Crystal  System  Functional  Vertical rise Δz of Ge at 131.34 fs [Å]  Vertical rise Δz of Ge at 171.09 fs [Å]
clean Si0.5Ge0.5(100) p(2x2) slab with tilted dimers  recoil ejection of Ge from the surface, kick along the outward normal to the Ge atom, which has 2 Ge-Ge and 1 Ge-Si bonds to the surface and is outermost, 1.22 nm² cell at 0 K, one trajectory after a recoil of 7.518 eV  r2SCAN molecular dynamics  3.54  4.04